When HfBr3 adsorbed on Si-terminated HfSi(210) (axes b < c < a) is calculated with rev-vdW-DF2 (remark: this method missed its lab check), the adsorption energy (negative if bound) is -4.02 eV and the formation energy (against Hf(s), HBr(g) and H2(g)) is -6.54 eV. We ran ωB97M-V//ωB97X-D3(BJ) on the gas-phase abstraction Ir(EtCp)(chd) + OH → Ir(cyclo[C(CHCH3)CHCHCHCH])(chd) + H2O (chd: 1,3-cyclohexadiene) (remark: this method missed its lab check on transition metals' reaction enthalpies) and found that its reaction enthalpy at 298 K is -110.8 kJ/mol, its Gibbs energy of reaction at 100 °C and 1 bar is -117.6 kJ/mol, its Gibbs energy of reaction at 200 °C and 1 bar is -119.3 kJ/mol, its Gibbs energy of reaction at 300 °C and 1 bar is -121.0 kJ/mol and its Gibbs energy of reaction at 400 °C and 1 bar is -122.7 kJ/mol. We ran GGA-PBEsol on wurtzite GaN with Sc on 16.7% of the cation sites, with the dopants filling adjacent basal planes in turn (stress-free, Ga40Sc8N48 cell, single domain) (remark: not checked against measurements) and found that its elastic constant C11 is 306 GPa, its elastic constant C12 is 123 GPa, its elastic constant C13 is 105 GPa, its elastic constant C33 is 320 GPa and its elastic constant C44 is 69 GPa. We ran GGA-PBEsol on the band of the bend of OH bonded to two Ga (mixed with the bend of OH bonded to Ga; the 5th highest in wavenumber of 6 such; 5 modes per cell) on (010) facet of beta-phase Ga₂O₃ hydroxylated to 5.8 terminal and 5.8 bridging OH sites per nm² (1.4 nm² surface cell) (remark: not checked against measurements) and found that its infrared intensity (per cell, field normal to the surface) is 51 km/mol. We ran HSE on the Zr-Pb compound Zr₅Pb₃ [P6₃/mcm] (DFT-r2SCAN optimised crystal structure) and found that its mean Fermi velocity is 3.97 ×10⁵ m/s. We ran transition-state theory on optB88-vdW//r²SCAN+rVV10 on the reaction Hf(NMe2)4 → Hf(NMe2)3* + NMe2* (Hf(NMe2)4 = tetrakis(dimethylamido)hafnium) at a full inhibitor layer of methanethiol (bound by MeSH → CH3S* + ½ H2; 8.1 per nm²) on clean (110) surface of tungsten (in-plane cell area 1.48 nm², pressure of the gas 10 Pa) (remark: not checked against measurements; from a constrained structure, not a true saddle; the final products' energy is unknown; with estimated vibrations) and found that its log10 of the net rate per site in s⁻¹, ignoring competing reactions (150 °C) is -59.9, its log10 of the net rate per site in s⁻¹, ignoring competing reactions (250 °C) is -49.8 and its log10 of the net rate per site in s⁻¹, ignoring competing reactions (350 °C) is -42.9. We ran B2GP-PLYP-D3(BJ)//ωB97X-D3(BJ) on gaseous InMe2(NiPr2) (name: (diisopropylamido)dimethylindium) (remark: not checked against measurements) and found that its vertical ionization energy is 7.23 eV, its adiabatic ionization energy is 6.61 eV, its adiabatic electron affinity is 0.25 eV and its anion vertical detachment energy is 0.97 eV. We ran ωB97M-V//ωB97X-D3(BJ) on the gas-phase dissociation MoCl5(NHMe2) → MoCl4(NHMe2) + Cl (remark: not checked against measurements) and found that its bond dissociation energy at 0 K is 1.60 eV. We ran GGA-PBEsol on polar orthorhombic (Pca21) HfO2 with Ce on 6.25% of the cation sites ((001) film at +2% biaxial strain, one quasi-random Hf30Ce2O64 cell, single domain, axis 1 the long one and 3 along the polarization as counted from fluorite) (remark: not checked against measurements) and found that its elastic constant C44 is 83 GPa, its elastic constant C55 is 68 GPa and its elastic constant C66 is 103 GPa. We ran RPBE + transition-state theory with a kT/h prefactor on an O vacancy near the interface of amorphous SiO2 on amorphous InGaZnO4 (model 2) (5.4 Å into the amorphous SiO2 from interface 1, total charge 0, reaction: Si-Si + HCl → Si-Cl + H-Si) (remark: one path at one site in one model; may include a change elsewhere in the stack; not checked against measurements) and found that its log10 of the zero-point-corrected forward rate per second (at 125 °C) is -7.3, its log10 of the zero-point-corrected forward rate per second (at 400 °C) is 1.2, its log10 of the zero-point-corrected reverse rate per second (at 125 °C) is -5.2 and its log10 of the zero-point-corrected reverse rate per second (at 400 °C) is 2.4. We ran PBEsol on HSE06 geometries on a Si dangling bond (backed by three C) with added F (charge +2; at the interface; nearest its centre are F at 0.8 Å, Si at 0.8 Å and C at 2.2 Å) in a stack of SiO₂/4H-SiC(112̄0) stack (remark: atoms' shifts narrowly missed their lab check; one small model of the interface; includes a wider rearrangement of the stack) and found that its initial-state Si 2p binding-energy shift caused by the defect (one atom 0.8 Å from the defect's centre) is 1.91 eV, its initial-state C 1s binding-energy shift caused by the defect (one atom 2.2 Å from the defect's centre) is 2.79 eV, its initial-state C 1s binding-energy shift caused by the defect (one atom 2.3 Å from the defect's centre, the lower in value of 2 sorts there) is 1.05 eV, its initial-state C 1s binding-energy shift caused by the defect (one atom 2.3 Å from the defect's centre, the higher in value of 2 sorts there) is 1.60 eV, its initial-state O 1s binding-energy shift caused by the defect (one atom 2.7 Å from the defect's centre) is 2.77 eV and its initial-state Si 2p binding-energy shift caused by the defect (one atom 3.1 Å from the defect's centre, the lower in value of 2 sorts there) is 0.94 eV. We ran RPBE//rev-vdW-DF2 on WC-type RuB (remark: not checked against measurements) and found that its harmonic free energy of formation at 200 °C is -0.335 eV/atom, its harmonic free energy of formation at 300 °C is -0.335 eV/atom and its harmonic free energy of formation at 400 °C is -0.336 eV/atom.